Relaxed structures from a DFT study of Si on C's site at the perfect 60° dislocation in C (Fd-3m)

They can include metastable forms and reference structures, such as a clean host or a free molecule. Learned potentials proposed many of the starting structures, and made any amorphous part.

The defect in the dipole's cell (C575Si), relaxed in r2SCAN:
576
Lattice="12.0139 -12.4428 -0.6618 14.2418 12.4428 0.4701 0 0 10.0687" pbc="T T T"
C 15.664 -0.23 -0.069
C 17.019 0.336 -0.084
C 12.98 -10.642 0.025
C 14.507 -10.136 0.042
C 10.177 -2.403 0.029
C 14.484 -2.342 0.016
C 11.552 -1.851 -0.011
C 15.903 -1.788 0.016
C 10.156 -10.088 0.06
C 10.256 -8.553 0.099
C 14.613 -8.586 0.074
C 16.13 -8.092 0.106
C 11.711 -8.046 0.081
C 11.744 -6.504 0.09
C 16.145 -6.511 0.112
C 8.885 -6.007 0.148
C 13.194 -5.985 0.08
C 8.872 -4.506 0.131
C 13.159 -4.432 0.063
C 17.598 -4.383 0.131
C 10.268 -3.949 0.08
C 14.597 -3.902 0.061
C 18.902 -2.182 0.128
C 7.423 -2.121 0.142
C 7.452 -6.488 0.222
C 17.633 -5.984 0.151
C 19.081 -3.809 0.171
C 7.206 -0.682 0.198
C 6.018 -4.044 0.327
Si 20.689 -1.663 0.311
C 4.585 -4.472 0.395
C 6.042 -2.588 0.36
C 25.505 -0.261 0.431
C 21.245 0.032 0.404
C 22.722 0.353 0.443
C 3.332 -1.867 0.523
C 22.949 1.883 0.546
C 3.572 -0.316 0.631
C 0.764 0.254 0.636
C 5.083 0.117 0.695
C 20.216 2.592 0.71
C 20.24 4.045 0.74
C 21.675 4.47 0.672
C 5.44 1.658 0.754
C 18.807 6.486 0.845
C 19.054 0.671 0.866
C 7.202 2.147 0.904
C 18.836 2.113 0.923
C 7.139 3.771 0.883
C 8.643 4.351 0.93
C 17.387 4.5 0.934
C 8.615 5.962 0.911
C 17.374 6.002 0.918
C 10.334 1.778 1.044
C 11.762 2.33 1.045
C 16.079 2.394 1.036
C 11.655 3.887 1.002
C 15.99 3.941 0.985
C 13.096 4.42 1.001
C 13.065 5.973 0.984
C 10.111 6.49 0.952
C 14.516 6.496 0.975
C 14.553 8.04 0.985
C 10.135 8.07 0.958
C 11.651 8.57 0.991
C 16.012 8.552 0.968
C 11.759 10.124 1.024
C 16.116 10.094 1.007
C 13.287 10.633 1.042
C 9.234 -0.342 1.145
C 10.587 0.221 1.131
C 14.701 1.841 1.074
C 13.514 -0.264 1.18
C 17.85 -0.115 1.206
C 14.905 0.282 1.164
C 10.818 -10.624 1.296
C 12.304 -10.115 1.296
C 12.412 -8.568 1.329
C 13.898 -8.058 1.334
C 13.926 -6.502 1.342
C 10.997 -4.453 1.339
C 15.362 -4.413 1.339
C 12.413 -3.918 1.314
C 12.308 -2.363 1.268
C 16.703 -2.285 1.327
C 9.446 -1.92 1.284
C 13.711 -1.825 1.252
C 18.144 -1.679 1.339
C 9.562 -8.03 1.379
C 9.593 -6.512 1.392
C 18.39 -6.51 1.437
C 11.025 -5.991 1.357
C 15.401 -5.985 1.356
C 8.166 -4.05 1.418
C 16.825 -3.863 1.362
C 8.13 -2.583 1.36
C 6.731 -6.001 1.523
C 6.737 -4.527 1.534
C 19.871 -4.328 1.478
C 21.432 -3.854 1.576
C 23.11 -1.783 1.647
C 20.525 0.573 1.613
C 3.893 -3.942 1.692
C 3.962 -2.425 1.74
C 21.572 -2.308 1.701
C 5.365 -2.012 1.703
C 23.342 -0.224 1.688
C 24.852 0.268 1.706
C 22.283 2.425 1.845
C 7.131 -0.623 1.898
C 5.663 -0.498 1.935
C 1.423 -0.275 1.887
C 2.944 0.225 1.911
C 20.847 2.028 1.892
C 22.362 3.94 1.893
C 3.176 1.766 1.961
C 4.771 2.237 2.009
C 4.849 3.811 2.04
C 6.38 4.306 2.108
C 19.524 4.516 2.057
C 19.526 5.993 2.066
C 7.863 6.49 2.145
C 8.038 1.679 2.227
C 18.164 2.49 2.239
C 9.421 3.848 2.219
C 18.111 4.005 2.18
C 10.89 4.397 2.242
C 15.258 4.445 2.243
C 10.857 5.966 2.227
C 15.234 5.984 2.226
C 12.333 6.489 2.241
C 16.664 6.511 2.191
C 16.697 8.027 2.204
C 8.341 0.149 2.302
C 12.538 1.814 2.33
C 16.829 1.897 2.307
C 9.52 2.28 2.26
C 13.943 2.353 2.315
C 13.841 3.908 2.268
C 12.366 8.045 2.25
C 13.854 8.559 2.255
C 13.966 10.108 2.29
C 15.455 10.62 2.29
C 11.347 -0.29 2.424
C 12.736 0.254 2.409
C 17.106 0.354 2.444
C 12.98 -10.641 2.542
C 14.487 -2.338 2.538
C 11.553 -1.852 2.512
C 15.912 -1.787 2.542
C 15.709 -0.229 2.462
C 10.149 -10.098 2.574
C 14.506 -10.134 2.56
C 10.251 -8.557 2.615
C 14.613 -8.584 2.592
C 16.131 -8.089 2.624
C 11.71 -8.048 2.598
C 11.743 -6.505 2.608
C 16.148 -6.507 2.629
C 13.194 -5.985 2.598
C 13.16 -4.431 2.581
C 17.607 -4.368 2.65
C 10.268 -3.951 2.603
C 14.599 -3.9 2.58
C 10.178 -2.405 2.551
C 7.385 -2.042 2.572
C 7.45 -6.494 2.743
C 8.886 -6.013 2.674
C 17.639 -5.977 2.668
C 8.873 -4.515 2.659
C 19.108 -3.787 2.695
C 19.031 -2.166 2.675
C 6.021 -4.025 2.839
C 4.587 -4.462 2.91
C 6.04 -2.551 2.862
C 20.834 -1.67 2.868
C 21.105 -0.114 2.881
C 22.678 0.322 2.943
C 3.341 -1.868 3.046
C 25.512 -0.26 2.95
C 22.927 1.869 3.058
C 3.598 -0.322 3.164
C 5.184 0.118 3.232
C 0.762 0.255 3.155
C 20.219 2.558 3.246
C 21.673 4.462 3.194
C 5.473 1.659 3.276
C 20.237 4.028 3.267
C 7.197 2.14 3.422
C 7.141 3.77 3.403
C 8.642 4.348 3.448
C 17.385 4.508 3.441
C 8.616 5.957 3.432
C 17.374 6.007 3.426
C 18.809 6.493 3.36
C 18.875 2.035 3.529
C 16.077 2.396 3.549
C 11.654 3.885 3.52
C 15.989 3.943 3.497
C 13.096 4.418 3.519
C 13.065 5.972 3.503
C 10.114 6.479 3.479
C 14.517 6.496 3.493
C 10.136 8.047 3.49
C 14.554 8.04 3.503
C 11.657 8.567 3.514
C 16.013 8.552 3.487
C 16.119 10.094 3.529
C 10.54 0.22 3.637
C 10.324 1.774 3.559
C 14.701 1.842 3.587
C 11.758 2.326 3.563
C 11.781 10.126 3.551
C 13.296 10.632 3.565
C 9.146 -0.362 3.654
C 13.516 -0.264 3.689
C 14.906 0.281 3.674
C 10.813 -10.626 3.812
C 12.302 -10.116 3.812
C 12.411 -8.569 3.846
C 12.414 -3.919 3.831
C 12.31 -2.364 3.785
C 16.726 -2.293 3.838
C 9.427 -1.906 3.793
C 13.712 -1.826 3.769
C 17.917 -0.159 3.794
C 13.898 -8.058 3.851
C 9.565 -8.033 3.897
C 9.596 -6.517 3.909
C 13.927 -6.502 3.859
C 11.026 -5.993 3.874
C 15.402 -5.984 3.873
C 10.999 -4.454 3.857
C 15.364 -4.412 3.856
C 8.147 -4.012 3.92
C 16.831 -3.862 3.878
C 8.094 -2.499 3.861
C 18.209 -1.694 3.869
C 18.391 -6.507 3.953
C 6.732 -5.995 4.036
C 6.734 -4.517 4.046
C 19.875 -4.322 3.991
C 21.412 -3.831 4.066
C 21.498 -2.245 4.116
C 23.102 -1.773 4.146
C 3.901 -3.938 4.21
C 5.41 -2.005 4.228
C 23.33 -0.228 4.195
C 24.849 0.27 4.217
C 20.606 0.495 4.17
C 19.133 0.612 4.199
C 3.983 -2.419 4.262
C 1.421 -0.274 4.399
C 2.935 0.225 4.42
C 20.897 2.011 4.402
C 22.302 2.423 4.363
C 22.369 3.939 4.411
C 5.76 -0.532 4.514
C 3.175 1.768 4.473
C 4.772 2.24 4.523
C 4.85 3.813 4.555
C 6.381 4.308 4.625
C 19.521 4.526 4.568
C 19.526 6 4.58
C 18.128 2.575 4.74
C 9.419 3.842 4.737
C 18.092 4.043 4.682
C 10.857 5.96 4.746
C 15.236 5.983 4.743
C 7.864 6.491 4.661
C 16.667 6.507 4.709
C 16.702 8.027 4.722
C 8.037 1.656 4.755
C 12.539 1.813 4.846
C 16.811 1.911 4.814
C 9.518 2.271 4.778
C 13.945 2.353 4.831
C 13.843 3.907 4.785
C 10.89 4.392 4.761
C 15.26 4.443 4.76
C 12.334 6.486 4.759
C 12.368 8.044 4.769
C 13.855 8.559 4.774
C 13.971 10.108 4.808
C 15.455 10.62 4.807
C 11.346 -0.291 4.934
C 8.394 0.106 4.891
C 12.738 0.254 4.917
C 11.552 -1.851 5.024
C 15.668 -0.231 4.966
C 17.024 0.331 4.952
C 12.981 -10.642 5.059
C 10.15 -10.099 5.094
C 14.509 -10.136 5.077
C 10.251 -8.559 5.133
C 14.614 -8.584 5.109
C 16.132 -8.09 5.141
C 11.71 -8.049 5.116
C 11.743 -6.506 5.125
C 16.149 -6.506 5.146
C 13.194 -5.986 5.115
C 13.16 -4.432 5.098
C 10.267 -3.949 5.115
C 14.599 -3.901 5.096
C 10.176 -2.403 5.063
C 14.49 -2.342 5.052
C 15.916 -1.79 5.053
C 8.885 -6.008 5.182
C 17.641 -5.977 5.185
C 8.871 -4.507 5.166
C 17.61 -4.366 5.166
C 19.114 -3.786 5.213
C 19.047 -2.163 5.19
C 7.422 -2.121 5.176
C 7.206 -0.682 5.232
C 7.451 -6.489 5.256
C 20.833 -1.666 5.347
C 4.585 -4.471 5.429
C 6.018 -4.043 5.362
C 6.042 -2.588 5.394
C 21.186 -0.12 5.409
C 25.508 -0.261 5.466
C 22.698 0.312 5.472
C 3.334 -1.867 5.557
C 22.933 1.864 5.58
C 3.573 -0.315 5.666
C 5.083 0.117 5.729
C 0.766 0.255 5.671
C 20.218 2.584 5.741
C 21.675 4.468 5.706
C 5.44 1.658 5.788
C 20.241 4.041 5.774
C 19.055 0.671 5.903
C 7.202 2.146 5.939
C 7.139 3.77 5.917
C 8.615 5.959 5.946
C 18.807 6.487 5.879
C 18.837 2.112 5.958
C 11.656 3.884 6.036
C 15.99 3.94 6.019
C 8.643 4.349 5.964
C 13.097 4.418 6.035
C 17.386 4.5 5.968
C 13.066 5.972 6.019
C 17.374 6.002 5.952
C 10.11 6.486 5.986
C 14.518 6.495 6.009
C 14.555 8.039 6.019
C 10.128 8.071 5.992
C 11.651 8.572 6.026
C 16.013 8.552 6.002
C 16.119 10.094 6.042
C 10.334 1.777 6.078
C 14.702 1.841 6.108
C 11.762 2.329 6.08
C 16.079 2.393 6.07
C 11.766 10.127 6.059
C 13.293 10.634 6.077
C 9.234 -0.342 6.18
C 13.515 -0.265 6.214
C 17.863 -0.117 6.241
C 10.587 0.221 6.165
C 14.907 0.281 6.198
C 10.816 -10.626 6.329
C 12.304 -10.116 6.329
C 12.413 -3.919 6.348
C 12.308 -2.363 6.301
C 16.728 -2.285 6.35
C 9.446 -1.92 6.319
C 13.712 -1.826 6.285
C 12.412 -8.568 6.362
C 13.898 -8.058 6.368
C 9.56 -8.033 6.413
C 9.593 -6.514 6.425
C 13.927 -6.502 6.376
C 11.024 -5.992 6.391
C 15.402 -5.984 6.39
C 10.997 -4.453 6.373
C 15.365 -4.411 6.372
C 16.833 -3.859 6.392
C 8.13 -2.583 6.394
C 18.211 -1.673 6.373
C 18.391 -6.509 6.47
C 19.873 -4.325 6.503
C 8.166 -4.05 6.452
C 6.731 -6.001 6.556
C 6.737 -4.527 6.568
C 21.41 -3.833 6.571
C 21.492 -2.25 6.588
C 20.508 0.528 6.624
C 3.893 -3.941 6.726
C 5.365 -2.012 6.737
C 23.102 -1.775 6.658
C 23.338 -0.23 6.715
C 24.852 0.268 6.737
C 3.962 -2.425 6.775
C 7.132 -0.623 6.933
C 1.424 -0.275 6.921
C 2.945 0.225 6.945
C 20.853 2.004 6.906
C 22.281 2.416 6.873
C 22.361 3.936 6.925
C 5.664 -0.498 6.97
C 3.177 1.767 6.996
C 4.771 2.237 7.043
C 4.85 3.811 7.074
C 6.381 4.306 7.142
C 19.523 4.517 7.087
C 19.526 5.994 7.098
C 18.11 4.006 7.213
C 7.863 6.49 7.177
C 16.664 6.511 7.226
C 16.698 8.027 7.239
C 8.341 0.148 7.337
C 8.038 1.679 7.261
C 16.829 1.897 7.339
C 9.52 2.279 7.294
C 13.943 2.353 7.349
C 18.163 2.491 7.272
C 9.421 3.846 7.253
C 13.842 3.907 7.302
C 10.891 4.394 7.274
C 15.258 4.444 7.277
C 10.857 5.961 7.256
C 15.234 5.984 7.26
C 12.334 6.487 7.273
C 12.368 8.044 7.281
C 13.856 8.559 7.288
C 13.972 10.108 7.322
C 15.458 10.62 7.324
C 12.737 0.253 7.443
C 12.538 1.814 7.365
C 11.553 -1.852 7.545
C 11.347 -0.291 7.458
C 15.711 -0.23 7.494
C 17.109 0.353 7.477
C 12.98 -10.641 7.576
C 10.149 -10.098 7.606
C 14.506 -10.135 7.594
C 10.251 -8.557 7.648
C 14.613 -8.584 7.626
C 11.71 -8.049 7.631
C 11.743 -6.505 7.641
C 13.194 -5.985 7.631
C 13.16 -4.431 7.614
C 10.268 -3.951 7.637
C 14.599 -3.9 7.611
C 10.178 -2.405 7.585
C 14.489 -2.339 7.565
C 7.385 -2.042 7.606
C 15.916 -1.788 7.567
C 16.131 -8.089 7.657
C 16.148 -6.507 7.662
C 8.885 -6.013 7.708
C 17.639 -5.978 7.701
C 8.873 -4.515 7.693
C 17.606 -4.368 7.68
C 19.106 -3.789 7.722
C 19.031 -2.163 7.699
C 7.45 -6.495 7.775
C 20.818 -1.676 7.818
C 4.587 -4.462 7.944
C 6.021 -4.025 7.873
C 6.041 -2.551 7.896
C 21.096 -0.117 7.902
C 25.511 -0.261 7.981
C 22.675 0.32 7.97
C 3.341 -1.868 8.081
C 22.927 1.867 8.088
C 3.598 -0.322 8.199
C 0.762 0.254 8.187
C 21.672 4.462 8.224
C 5.184 0.117 8.267
C 5.473 1.659 8.311
C 20.216 2.56 8.267
C 20.235 4.029 8.293
C 7.141 3.769 8.437
C 18.809 6.493 8.393
C 7.197 2.14 8.456
C 15.989 3.943 8.53
C 8.642 4.348 8.481
C 17.385 4.508 8.475
C 8.615 5.957 8.461
C 13.065 5.972 8.536
C 17.374 6.007 8.461
C 10.113 6.479 8.495
C 14.517 6.496 8.527
C 10.134 8.047 8.495
C 14.554 8.04 8.537
C 11.655 8.567 8.538
C 16.013 8.552 8.521
C 10.324 1.774 8.593
C 14.701 1.842 8.621
C 18.872 2.039 8.561
C 11.758 2.326 8.597
C 16.077 2.396 8.582
C 11.654 3.885 8.553
C 13.096 4.418 8.553
C 11.779 10.125 8.568
C 16.119 10.094 8.564
C 13.296 10.632 8.589
C 9.146 -0.362 8.688
C 13.516 -0.264 8.722
C 10.54 0.219 8.671
C 14.905 0.281 8.707
C 10.813 -10.624 8.845
C 12.302 -10.116 8.846
C 12.31 -2.363 8.817
C 9.427 -1.906 8.827
C 13.712 -1.825 8.8
C 17.908 -0.159 8.826
C 12.411 -8.568 8.88
C 13.897 -8.059 8.885
C 9.566 -8.03 8.93
C 9.596 -6.516 8.943
C 13.926 -6.503 8.893
C 11.026 -5.992 8.908
C 15.4 -5.987 8.907
C 11 -4.454 8.891
C 15.361 -4.415 8.889
C 12.415 -3.919 8.865
C 16.823 -3.867 8.907
C 8.094 -2.499 8.895
C 16.705 -2.293 8.856
C 18.157 -1.704 8.887
C 18.389 -6.51 8.986
C 19.868 -4.328 9.014
C 8.147 -4.012 8.955
C 21.559 -2.312 9
C 6.732 -5.995 9.07
C 6.734 -4.517 9.08
C 21.426 -3.854 9.062
C 3.901 -3.939 9.245
C 23.106 -1.783 9.158
C 23.328 -0.226 9.224
C 24.848 0.269 9.249
C 20.616 0.536 9.196
C 19.135 0.612 9.239
C 3.983 -2.419 9.297
C 5.409 -2.005 9.263
C 1.419 -0.274 9.432
C 20.896 2.034 9.42
C 22.306 2.431 9.393
C 22.37 3.943 9.443
C 5.76 -0.532 9.548
C 2.935 0.225 9.454
C 3.174 1.767 9.507
C 4.772 2.24 9.557
C 4.849 3.812 9.589
C 19.52 4.526 9.6
C 19.527 6 9.613
C 18.092 4.044 9.716
C 6.38 4.308 9.658
C 7.862 6.49 9.692
C 16.667 6.507 9.744
C 8.037 1.656 9.79
C 16.809 1.913 9.848
C 9.518 2.272 9.812
C 18.128 2.576 9.774
C 9.419 3.844 9.771
C 13.843 3.908 9.819
C 10.889 4.395 9.793
C 15.26 4.444 9.794
C 10.856 5.966 9.775
C 15.235 5.983 9.778
C 12.332 6.488 9.791
C 12.366 8.045 9.799
C 16.701 8.027 9.757
C 13.853 8.559 9.806
C 13.965 10.108 9.84
C 15.452 10.62 9.841
C 8.394 0.106 9.925
C 12.539 1.814 9.88
C 13.945 2.353 9.865
C 11.346 -0.291 9.968
C 12.738 0.255 9.951
